Simulation summary

tetragonal Ca₂Pd₄Ga₃Sb (P4̄m2), neutral vacant Pd site (site 2 of 3), 30 atoms/cell | r²SCAN | average outward relaxation of the first-neighbor shell around the defect -0.225 Å | largest displacement of a host atom 0.237 Å
rhombohedral TiTa₂NbC₃ (R3m), neutral Ti-on-Ta antisite (site 1 of 2), 28 atoms/cell | r²SCAN | average outward relaxation of the first-neighbor shell around the defect -0.015 Å | largest displacement of a host atom 0.022 Å
tetragonal TaWMoSi₆ (I4mm), neutral vacant Si site (next to 1 Mo, 5 Si and 4 W), 36 atoms/cell | r²SCAN | average outward relaxation of the first-neighbor shell around the defect -0.017 Å | largest displacement of a host atom 0.135 Å
W5Mo3 (P4/mmm), neutral Mo vacancy (site 2 of 2), 32-atom cell | r²SCAN | average outward relaxation of the first-neighbor shell around the defect -0.025 Å | largest displacement of a host atom 0.038 Å
orthorhombic TaRuSi (Pnma), neutral vacant Si site, 24 atoms/cell | r²SCAN | average outward relaxation of the first-neighbor shell around the defect -0.117 Å | largest displacement of a host atom 0.261 Å
orthorhombic Pd₁₄CuBi (Amm2), neutral Cu-on-Pd antisite (site 1 of 7), 32 atoms/cell | r²SCAN | average outward relaxation of the first-neighbor shell around the defect -0.029 Å | largest displacement of a host atom 0.044 Å
cubic HfIr₂Zn (Fm3̄m), neutral vacant Hf site, 32 atoms/cell | r²SCAN | average outward relaxation of the first-neighbor shell around the defect -0.069 Å | largest displacement of a host atom 0.069 Å
ZrRuI6 (P31m), neutral Zr-on-I antisite (site 2 of 2), 24-atom cell | r²SCAN+rVV10 | average outward relaxation of the first-neighbor shell around the defect -0.305 Å | largest displacement of a host atom 0.598 Å
cubic ZrSc₃N₄ (Pm3̄m), neutral vacant Sc site, 32 atoms/cell | r²SCAN | average outward relaxation of the first-neighbor shell around the defect 0.113 Å | largest displacement of a host atom 0.135 Å
trigonal Ni₇Cu₂ (P3̄1m), neutral vacant Ni site (next to 6 Cu and 6 Ni), 27 atoms/cell | r²SCAN | average outward relaxation of the first-neighbor shell around the defect -0.013 Å | largest displacement of a host atom 0.036 Å
tetragonal CeNi₂Si₂ (I4/mmm), neutral vacant Si site, 25 atoms/cell | r²SCAN | average outward relaxation of the first-neighbor shell around the defect 0.234 Å | largest displacement of a host atom 0.285 Å
cubic Mo₃Ru (Pm3̄n), neutral vacant Ru site, 32 atoms/cell | r²SCAN | average outward relaxation of the first-neighbor shell around the defect -0.057 Å | largest displacement of a host atom 0.058 Å
monoclinic ordered Pb₃SnSe₃.₅Te₀.₅ (Pm), neutral vacant Se site (site 1 of 7), 32 atoms/cell | r²SCAN | average outward relaxation of the first-neighbor shell around the defect -0.117 Å | largest displacement of a host atom 0.384 Å
tetragonal Ti₅Cu₃ (P4/mmm), neutral vacant Cu site (site 1 of 2), 32 atoms/cell | r²SCAN | average outward relaxation of the first-neighbor shell around the defect -0.032 Å | largest displacement of a host atom 0.077 Å
hexagonal Ta₄V₃ (P6/mmm), neutral vacant Ta site (15-fold site), 28 atoms/cell | r²SCAN | average outward relaxation of the first-neighbor shell around the defect 0.033 Å | largest displacement of a host atom 0.149 Å
tetragonal TiCo₂Pt (P4/mmm), neutral vacant Ti site, 32 atoms/cell | r²SCAN | average outward relaxation of the first-neighbor shell around the defect -0.065 Å | largest displacement of a host atom 0.079 Å